Crystal & System & Method & Proportion of La 6s character in the extra electron's orbital in the optimised anion structure [%] & Proportion of La 5d character in the extra electron's orbital in the optimised anion structure [%] & Fraction of the excess-electron orbital not spanned by the occupied free-atom shells at the anion equilibrium geometry [%] & r$_{rms}$ of the extra electron's orbital in the relaxed anion [Å] \\
\hline
gaseous La(NEtMe)2(OH) & name: bis(ethylmethylamido)(hydroxo)lanthanum & ωB97M-V//ωB97X-D3(BJ) & 44 & 20 & 32 & 3.3 \\